Calculated properties

r²SCAN predicts that a neutral v_Sn center in Ba₃SnN (P6₃/mmc) (supercell size: 30 atoms) has a DOS near EF (about ±0.4 eV) of 0.681 states/eV per atom. HSE predicts that Y₅Bi₄S(001) surface (I4/m) (d_slab = 12.3 Å) (remark: doubtful: it includes the strain energy of another functional's geometry) has a specific surface energy of 0.4 J/m2. mBEEF predicts that the (010) surface of TiRh (Cmcm) (9.3 Å film) has a theoretical band gap of 0.0 eV. Experiment gives bulk TiRh (phase not stated) a band gap of 0 eV (a metal, no gap). HSE gives SrSiV₂O₈(101̄0) surface (P3̄) (d_slab = 4.6 Å) an electron affinity (EA) of 4.6 eV.